First-principles data

| Compound | Symmetry | Functional | Remark | Energy of mixing from Sr2SnS4 and Ba2SnS4 in the Ama2 structure [meV/atom] |
|---|---|---|---|---|
| BaSrSnS4 | Ama2 | WC | doubtful: it includes the strain energy of another functional's geometry | -3.556 |